{"compound": "clean β-Ga2O3(010) surface", "system": "surface Ga atom (bonded to 4 O; 0.1 Å below the adsorbate-free surface's top heavy atom; one of 2 alike) beside reacted B2H6 (split into B2H5 (on O) and H (on Ga)), coverage 0.73 per nm²", "method": "r2SCAN+rVV10", "remark": "the surface is metastable, as it has a lower form; other products may be lower", "smallest bond length d(Ga–O) [Å]": 1.79, "largest bond length d(Ga–O) [Å]": 2.01}